Calculated properties

Task: estimate the r2SCAN+rVV10//rev-vdW-DF2 result for the reaction MoO2Br2* → MoO2Br* + Br* on Mo(321) precovered with 6.3 Br per nm² (1.11 nm² cell) (remark: the same calculation in rev-vdW-DF2 missed its lab check on clean surfaces' barriers; the saddle has no imaginary mode on a rigid slab; the layer rearranges into a higher form than its reference, and a lower one may exist; the clean surface's value is doubtful).
Answer: difference in gas-referenced transition-state energy between the covered and clean surfaces (covered − clean) 3.31 eV